Calculated properties

* Pd5Co (R32), (0001) plane strained biaxially by -1%: SevenNet-0 (machine-learned potential) volume per atom 14.7 Å3/atom
* HgZnCdMgTe4 (Pmm2): PET-OMAD-S (machine-learned potential) minimum optical phonon frequency ω_min at the Γ point (imaginary modes negative) 23.72 cm-1
* Re2U (P6_3/mmc), +3% [0001] uniaxial strain, lateral dimensions fixed: GGA-PBEsol density of electronic states g(E) within roughly 0.4 eV on either side of the Fermi level 1.797 states/eV per atom, axial stress under uniaxial loading (tensile positive) 9.478 GPa
* Ga4Al4P5As3 (Pmm2), at 2 GPa: PBEsol+D3(BJ) photon energy at which the absorption coefficient reaches 10 μm⁻¹ 2.688 eV, optical reflectivity at a wavelength of 589 nm 33.00 %, real part of the complex refractive index at 589 nm 3.698, imaginary part of the refractive index at 589 nm 0.078, real part of the complex refractive index at 193 nm 1.286, imaginary part of the refractive index at 193 nm 2.843
* Sn2Hf (Cmcm): SevenNet-0 (machine-learned potential) volume per atom 23.1 Å3/atom
* NbSi2C3 (P3m1), at 6 GPa: r²SCAN cell parameter a 3.126 Å, unit cell dimension c 15.98 Å, theoretical density 4.546 g/cm^3, mean nearest-neighbour distance 1.922 Å, distance from carbon to the closest atom in its first coordination shell 1.870 Å, largest C–ligand distance in the first coordination shell 2.055 Å
* MoOBr2 (C2/m), at 6 GPa: r2SCAN+rVV10 calculated energy gap 0.00 eV
* Sn4Mn3PdY2 (P-4m2), at the lattice parameters of Y2PdMn3Ga4: AM05 magnetization M 0.87 μ_B/atom
* Al4NiCoRu2 (Immm): SCAN calculated energy gap 0.00 eV
* Ag8Ta (I4/mmm), at 4 GPa: r²SCAN cell parameter a 10.31 Å, unit cell dimension c 2.870 Å, theoretical density 11.36 g/cm^3, mean nearest-neighbour distance 2.812 Å, distance from silver to the closest atom in its first coordination shell 2.796 Å, largest Ag–ligand distance in the first coordination shell 2.870 Å
* CuTiB (P-3m1): GGA-PBEsol formation enthalpy -0.47 eV/atom
* NaLaTi2O6 (P4/mmm), at 5 GPa: B3LYP calculated energy gap 3.79 eV
* Ga4NP2Sb (Pm): r²SCAN formation enthalpy -0.18 eV/atom
* AuTlSe (Cmcm): r²SCAN harmonic average of the effective mass of holes over crystal directions 0.627 mₑ
* CuBaSb (P6_3/mmc), (10-10) plane strained biaxially by +1.5%: MS1 volume per atom 29.7 Å3/atom
* BiCu2Ca2Sb (P-4m2): optB86b-vdW formation enthalpy -0.58 eV/atom
* AlTi5ZrAs2 (Amm2): r2SCAN+SOC density of electronic states g(E) within roughly 0.2 eV on either side of the Fermi level 0.402 states/eV per atom
* V3NbO8 (P2/m): PET-OMat-S (machine-learned potential) minimum optical phonon frequency ω_min at the Γ point (imaginary modes negative) -98.46 cm-1
* CoFe3Hf4 (P4/mmm): GGA-PBEsol (remark: without LO-TO splitting) ω_max(Γ) 233 cm-1
* In4B2As5Sb (P3m1): BEEF-vdW volume per atom 25.7 Å3/atom
* CrCdO2 (R-3m): r²SCAN formation enthalpy -1.73 eV/atom
* HfTiTa2Si8 (P2): SevenNet-0 (machine-learned potential) volume per atom 15.0 Å3/atom
* InVO4 (I41/a): B1WC calculated smallest direct gap 3.193 eV
* Ir3Rh5 (P4/mmm): SevenNet-l3i5 (machine-learned potential) single-crystal elastic constant C44 136.2 GPa, Poisson's ratio (Hill) 0.345, polycrystalline P-wave velocity 5.171 km/s, transverse sound velocity vt of the polycrystalline aggregate 2.516 km/s, Debye temperature ΘD from the average sound velocity 345.8 K